Calculated properties

| Compound | Space group | Theory | Result |
|---|---|---|---|
| Ni<sub>2</sub>P<sub>3</sub>V | Pmc2<sub>1</sub>, No. 26 | r2SCAN | ρλ figure of merit along the worst transport axis 23.8 ×10⁻¹⁶ Ω m² |
| Pd2Au6Ga | P-1 | r2SCAN | ρλ figure of merit along the worst transport axis 11.5 ×10⁻¹⁶ Ω m² |
| CaInMg | P4/nmm, No. 129 | r2SCAN | ρλ figure of merit along the worst transport axis 64.4 ×10⁻¹⁶ Ω m² |
| CaRu<sub>2</sub>Zn<sub>3</sub> | P6/mmm, No. 191 | r2SCAN | ρλ figure of merit along the worst transport axis 37.1 ×10⁻¹⁶ Ω m² |
| Ca<sub>2</sub>ScSe<sub>4</sub>Y | P2/m, No. 10 | r2SCAN | ρλ figure of merit along the worst transport axis 28.6 ×10⁻¹⁶ Ω m² |
| Mo<sub>5</sub>ScW<sub>6</sub> | Immm, No. 71 | r2SCAN | ρλ figure of merit along the worst transport axis 10.8 ×10⁻¹⁶ Ω m² |
| Al<sub>3</sub>Ca<sub>3</sub>Zn<sub>8</sub> | Immm, No. 71 | r2SCAN | ρλ figure of merit along the worst transport axis 23.1 ×10⁻¹⁶ Ω m² |
| As<sub>4</sub>CS<sub>3</sub>Y<sub>8</sub> | R-3m, No. 166 | r2SCAN | ρλ figure of merit along the worst transport axis 27.9 ×10⁻¹⁶ Ω m² |
| GeMgZr | Pnma, No. 62 | r2SCAN | ρλ figure of merit along the worst transport axis 35.3 ×10⁻¹⁶ Ω m² |
| Ni9Sn2Te | P4/mmm | r2SCAN | ρλ figure of merit along the worst transport axis 39.5 ×10⁻¹⁶ Ω m² |
| La3Y3ScSe8 | R-3m | r2SCAN+rVV10 | ρλ figure of merit along the worst transport axis 23.4 ×10⁻¹⁶ Ω m² |
| Ag<sub>4</sub>CuSc<sub>5</sub> | P4/mmm, No. 123 | r2SCAN | ρλ figure of merit along the worst transport axis 12.9 ×10⁻¹⁶ Ω m² |
| CoFeIr<sub>2</sub>Mg<sub>2</sub>Ta<sub>2</sub> | P-4m2, No. 115 | r2SCAN | ρλ figure of merit along the worst transport axis 20.0 ×10⁻¹⁶ Ω m²; spin polarization of the current 14 % |
| Al<sub>4</sub>NiSc<sub>5</sub> | P4/mmm, No. 123 | r2SCAN | ρλ figure of merit along the worst transport axis 33.4 ×10⁻¹⁶ Ω m² |
| AlPtZn<sub>2</sub> | Pmmn, No. 59 | r2SCAN | ρλ figure of merit along the worst transport axis 14.3 ×10⁻¹⁶ Ω m² |
| Ca<sub>3</sub>Ir<sub>2</sub>Zn<sub>3</sub> | Cmcm, No. 63 | r2SCAN | ρλ figure of merit along the worst transport axis 35.3 ×10⁻¹⁶ Ω m² |
| HfFe3Zn9 | C2/m | r2SCAN | ρλ figure of merit along the worst transport axis 23.9 ×10⁻¹⁶ Ω m²; spin polarization of the current -2 % |
| Fe<sub>4</sub>Ni<sub>3</sub> | P6/mmm, No. 191 | r2SCAN | ρλ figure of merit along the worst transport axis 11.8 ×10⁻¹⁶ Ω m²; spin polarization of the current 68 % |
| AuBa<sub>2</sub>Pt<sub>2</sub> | Immm, No. 71 | r2SCAN | ρλ figure of merit along the worst transport axis 65.2 ×10⁻¹⁶ Ω m² |
| BaC<sub>2</sub>CsO<sub>6</sub> | C2/c, No. 15 | r2SCAN | ρλ figure of merit along the worst transport axis 181 ×10⁻¹⁶ Ω m²; spin polarization of the current -100 % |
| B<sub>2</sub>FeTa<sub>2</sub> | Immm, No. 71 | r2SCAN | ρλ figure of merit along the worst transport axis 14.3 ×10⁻¹⁶ Ω m²; spin polarization of the current 19 % |
| O<sub>5</sub>PaTc | C2/c, No. 15 | r2SCAN | ρλ figure of merit along the worst transport axis 80.0 ×10⁻¹⁶ Ω m²; spin polarization of the current 100 % |
| BaCu6Al12 | R-3m | r2SCAN | ρλ figure of merit along the worst transport axis 26.4 ×10⁻¹⁶ Ω m² |
| tetragonal GaHfTi2 | P4/mmm, #123 | r2SCAN | ρλ figure of merit along the worst transport axis 20.5 ×10⁻¹⁶ Ω m² |
| SrMnIn4 | Cmcm | r2SCAN | ρλ figure of merit along the worst transport axis 24.7 ×10⁻¹⁶ Ω m²; spin polarization of the current 19 % |
| Co<sub>2</sub>InLa<sub>2</sub> | Immm, No. 71 | r2SCAN | ρλ figure of merit along the worst transport axis 24.9 ×10⁻¹⁶ Ω m² |
| CoGe<sub>8</sub>Sc<sub>4</sub> | Pmm2, No. 25 | r2SCAN | ρλ figure of merit along the worst transport axis 44.7 ×10⁻¹⁶ Ω m² |
| Ca<sub>2</sub>Rh<sub>2</sub>Tl<sub>3</sub> | C2/m, No. 12 | r2SCAN | ρλ figure of merit along the worst transport axis 39.3 ×10⁻¹⁶ Ω m² |
| AuLa<sub>2</sub>Pd<sub>3</sub>Si<sub>4</sub> | P-4m2, No. 115 | r2SCAN | ρλ figure of merit along the worst transport axis 24.1 ×10⁻¹⁶ Ω m² |
| CFe<sub>3</sub> | P6<sub>3</sub>22, No. 182 | r2SCAN | ρλ figure of merit along the worst transport axis 15.4 ×10⁻¹⁶ Ω m²; spin polarization of the current 61 % |
| CuGe<sub>4</sub>Hf<sub>4</sub> | C2/m, No. 12 | r2SCAN | ρλ figure of merit along the worst transport axis 26.7 ×10⁻¹⁶ Ω m² |
| In<sub>2</sub>Zn<sub>17</sub> | R-3m, No. 166 | r2SCAN | ρλ figure of merit along the worst transport axis 12.4 ×10⁻¹⁶ Ω m² |